DFT results

Within r²SCAN+D3(BJ), trigonal Sn3Se4Te2 (P-3m1) (-1.6% uniaxial strain parallel to [11-20]) is found to have a mean transverse strain of 0.555 %. Within r²SCAN+D3(BJ), 1T-VSe2 (-2% uniaxial strain parallel to [0001]) is found to have a mean transverse strain of 0.309 %. hexagonal LuIr (P63/mmc) (-1.2% uniaxial strain parallel to [0001]) was studied in r²SCAN, where its mean transverse strain equals 0.644 %. Bi2Te3-type In2Te3 (+1.2% uniaxial strain parallel to [0001]) was studied in r²SCAN+D3(BJ), where its mean transverse strain equals -0.195 %. tetragonal Hf2WPd (P4/mmm) (+1.5% uniaxial strain parallel to [110]) was studied in r²SCAN, where its mean transverse strain equals -0.474 %. tetragonal Ba2ScO3F (P4/nmm) (-0.8% uniaxial strain parallel to [001]) was studied in HSE, where its mean transverse strain equals 0.215 %. Within r²SCAN+D3(BJ), 2H-WSe2 (-1% uniaxial strain parallel to [0001]) is found to have a mean transverse strain of 0.048 %. Within r²SCAN, MgCd2S3 (I-4m2) (+1% uniaxial strain along [001]) is found to have a mean transverse strain of -0.415 %. Within r²SCAN+rVV10, trigonal ordered WSe1.25Te0.75 (P3m1) (+1% uniaxial strain parallel to [1-100]) is found to have a mean transverse strain of -0.181 %. Within r²SCAN, rhombohedral AuSiAs (R3m) (+1.5% uniaxial strain parallel to [11-20]) is found to have a mean transverse strain of -0.214 %. Within r²SCAN, tetragonal HfFeNiSi2 (I-4m2) (-0.8% uniaxial strain parallel to [001]) is found to have a mean transverse strain of 0.226 %. Within r²SCAN, Z phase (NbCrN) (+2% uniaxial strain parallel to [001]) is found to have a mean transverse strain of -0.321 %.